Simulation summary

PdAuBi3 (P21/m), (001) surface / PET-MAD, on structures that it relaxed and DFT didn't (remark: on (001), next to Pd) / dissociative adsorption barrier of gas-phase H2 (MLIP, on MLIP-relaxed structures) 0.82 eV / transition-state energy E_TS for dissociative adsorption of H2 (ML force field for both relaxation and energies) 0.82 eV
In24Ra27RbOSe19 (Cm), (001) surface / PET-MAD, on structures that it relaxed and DFT didn't (remark: on the Ra2Se side of (001), nearest to O and Ra) / dissociative adsorption barrier of gas-phase H2 (MLIP, on MLIP-relaxed structures) 0.00 eV / energy barrier for H2(ads) dissociation from a machine learning force field (MLFF), with structures optimised by the same model 0.10 eV / transition-state energy E_TS for dissociative adsorption of H2 (ML force field for both relaxation and energies) 0.00 eV
AlAg11Li4 (I4/mmm), (111) surface / PET-MAD, on structures that it relaxed and DFT didn't (remark: on (111), next to Ag and Li) / dissociative adsorption barrier of gas-phase H2 (MLIP, on MLIP-relaxed structures) 0.76 eV / transition-state energy E_TS for dissociative adsorption of H2 (ML force field for both relaxation and energies) 0.76 eV / MLIP energy of adjacent coadsorbed H2 fragments (MLIP-relaxed structures) -0.04 eV
Pd2PtCu4 (R-3m), (0001) surface / PET-MAD, on structures that it relaxed and DFT didn't (remark: on (0001), with the saddle 0.01 eV below the gas) / dissociative adsorption barrier of gas-phase H2 (MLIP, on MLIP-relaxed structures) 0.00 eV
Cd2Ti2B3 (P-3m1), (10-10) surface / PET-MAD, on structures that it relaxed and DFT didn't (remark: on (10−10), with the saddle 0.33 eV below the gas) / dissociative adsorption barrier of gas-phase H2 (MLIP, on MLIP-relaxed structures) 0.00 eV
ScPbO2 (R-3m), (0001) surface / PET-MAD, on structures that it relaxed and DFT didn't (remark: on (0001), next to Pb) / dissociative adsorption barrier of gas-phase H2 (MLIP, on MLIP-relaxed structures) 1.86 eV / transition-state energy E_TS for dissociative adsorption of H2 (ML force field for both relaxation and energies) 1.86 eV / MLIP energy of adjacent coadsorbed H2 fragments (MLIP-relaxed structures) 0.87 eV
OsSbSe (P21/c), (010) surface / PET-MAD, on structures that it relaxed and DFT didn't (remark: on (010)) / dissociative adsorption barrier of gas-phase H2 (MLIP, on MLIP-relaxed structures) 0.00 eV
In3Ir (P4_2/mnm), (111) surface / PET-MAD, on structures that it relaxed and DFT didn't (remark: on (111), nearest to Ir) / dissociative adsorption barrier of gas-phase H2 (MLIP, on MLIP-relaxed structures) 0.28 eV / transition-state energy E_TS for dissociative adsorption of H2 (ML force field for both relaxation and energies) 0.28 eV / MLIP energy of adjacent coadsorbed H2 fragments (MLIP-relaxed structures) -0.30 eV
TiTa2V2O10 (P-421m), (110) surface / PET-MAD, on structures that it relaxed and DFT didn't (remark: on (110), next to O, Ta and V) / dissociative adsorption barrier of gas-phase H2 (MLIP, on MLIP-relaxed structures) 1.19 eV / energy barrier for H2(ads) dissociation from a machine learning force field (MLFF), with structures optimised by the same model 1.64 eV / transition-state energy E_TS for dissociative adsorption of H2 (ML force field for both relaxation and energies) 1.19 eV
Ge2MoO6 (C2/m), (010) surface / PET-MAD, on structures that it relaxed and DFT didn't (remark: on (010), nearest to Ge) / dissociative adsorption barrier of gas-phase H2 (MLIP, on MLIP-relaxed structures) 0.93 eV / transition-state energy E_TS for dissociative adsorption of H2 (ML force field for both relaxation and energies) 0.93 eV / MLIP energy of adjacent coadsorbed H2 fragments (MLIP-relaxed structures) 0.04 eV
Ni3Co10Si30 (R-3m), (0001) surface / PET-MAD, on structures that it relaxed and DFT didn't (remark: on (0001), next to Si) / dissociative adsorption barrier of gas-phase H2 (MLIP, on MLIP-relaxed structures) 0.69 eV / transition-state energy E_TS for dissociative adsorption of H2 (ML force field for both relaxation and energies) 0.69 eV / MLIP energy of adjacent coadsorbed H2 fragments (MLIP-relaxed structures) -0.57 eV
Heusler SnMnNi2, (110) surface / PET-MAD, on structures that it relaxed and DFT didn't (remark: on (110), with the saddle 0.94 eV below the gas) / dissociative adsorption barrier of gas-phase H2 (MLIP, on MLIP-relaxed structures) 0.00 eV
SnInCdNi9N3 (P3m1), (01-11) surface / PET-MAD, on structures that it relaxed and DFT didn't (remark: on the Ni3CdInSn side of (01−11), with the saddle 0.41 eV below the gas) / dissociative adsorption barrier of gas-phase H2 (MLIP, on MLIP-relaxed structures) 0.00 eV